Task: estimate the PBEsol result for AlB2-type niobium diboride (+4.5% [1-100]/[11-20] shear strain).
Answer: average DOS within approximately ±0.2 eV of the Fermi level 0.335 states/eV per atom, average Fermi velocity 8.207 10⁵ m/s, strain-induced change in total energy 14.43 meV per atom and stress in shear 11.23 GPa

Task: estimate the r2SCAN result for TaMoV2GeSi (Pm).
Answer: mean distance between the molybdenum site and the 5 closest atoms 2.576 Å

Task: estimate the r2SCAN result for ordered K0.5Li0.5NbS3 (R3, #146).
Answer: average volume per atom 25.9 Å³/atom

Task: estimate the PBEsol result for LiZrNiIn (P4222).
Answer: formation energy per atom -0.21 eV atom⁻¹

Task: estimate the r2SCAN result for FeMo (Pm-3m, #221).
Answer: net magnetic moment μ 1.07 μ_B/atom

Task: estimate the r2SCAN result for ordered Hf0.25Zr0.25Ti0.5Si2 (Pm, #6) (biaxially strained by -1.6% in the (100) plane).
Answer: average volume per atom 15.1 Å³/atom

Task: estimate the PET-MAD-S 1.6 (machine-learned potential) result for Zr6PdSe2 (P-62m) (at 10 GPa).
Answer: average volume per atom 18.7 Å³/atom

Task: estimate the PBEsol result for CdMg4O5 (I4/mmm).
Answer: average volume per atom 10.3 Å³/atom

Q: What does PBEsol give for ordered BaAu2SnSe0.5S2.5Te (P1, #1)?
A: The reciprocal of the direction-averaged inverse hole effective mass is 0.638 m_0.

Task: estimate the vdW-DF3-opt1 result for LiIrSn2O6 (R3, #146) (at the lattice parameters of LiIrPb2O6).
Answer: average DOS within approximately ±0.2 eV of the Fermi level 0.439 states/eV per atom

Q: What does PET-OMat-S (machine-learned potential) give for InPd4BiSb2 (P1, #1)?
A: The modulus of rigidity (Hill average) is 23.06 GPa, the Hill-averaged Young's modulus is 63.83 GPa, the highest Gamma-point phonon wavenumber of the calculated cell is 191.9 1/cm, the E − E(Imm2 ordering) is -8.483 meV per atom, the isotropic Poisson ratio (VRH) is 0.384 and the vL (polycrystal) is 3.575 km s⁻¹.

Q: What does WC give for ordered ZnS0.75Te0.25 (R3m, #160) (at 6 gigapascals)?
A: The computed minimum direct band gap is 0.445 eV.

Task: estimate the PET-OMat-S (machine-learned potential) result for Heusler NbCo2Al (uniaxial [001] strain of -0.5%).
Answer: average volume per atom 13.3 Å³/atom

Task: estimate the PBEsol result for MnCo2Pt9 (P4/mmm, #123).
Answer: average volume per atom 14.2 Å³/atom

Q: What does PBEsol give for Nb5In3 (Cmmm, #65)?
A: The bulk modulus K is 152 GPa.

Q: What does PBEsol give for PbGe4SiN8 (I-4, #82) (uniaxial [001] strain of -0.8%)?
A: The average volume per atom is 11.9 Å³/atom.

Task: estimate the PBEsol+DMFT result for NbIrPb (F-43m, #216).
Answer: computed band gap 0.75 eV

Q: What does MS-PBEl give for MgNi5 (P-62m)?
A: The average DOS within approximately ±0.2 eV of the Fermi level is 1.081 states/eV per atom, the spin polarization P close to the Fermi level is -65.92 % and the maximum site-projected spin moment is 0.561 μB.

Task: estimate the PBEsol result for ordered In0.5Al0.5Te (I-42d, #122) (remark: doubtful: the cell is unstable against strain in DFT).
Answer: elastic stiffness coefficient c11 53.81 GPa, elastic stiffness coefficient c12 35.66 GPa, elastic stiffness coefficient c13 14.57 GPa, elastic stiffness coefficient c33 20.84 GPa and elastic stiffness coefficient c44 8.34 GPa

Task: estimate the HSE06 result for La6As3PSe2 (C2/m, #12).
Answer: average DOS within approximately ±0.4 eV of the Fermi level 0.259 states/eV per atom

Task: estimate the LDA result for Ti2NbHfSi4 (Pmmm, #47).
Answer: average DOS within approximately ±0.2 eV of the Fermi level 0.546 states/eV per atom

Task: estimate the HSE06 result for Sc6AsP4Bi (C2/m, #12) (at the lattice parameters of Y6AsP4Bi).
Answer: average DOS within approximately ±0.4 eV of the Fermi level 0.087 states/eV per atom

Q: What does LDA give for In2AlN2As (Cm, #8)?
A: The computed band gap is 0.00 eV.

Task: estimate the HISS result for C7H5NS5 (P-1) (-1.5% uniaxial strain along [100], other dimensions held).
Answer: electron effective mass 1.45 m_0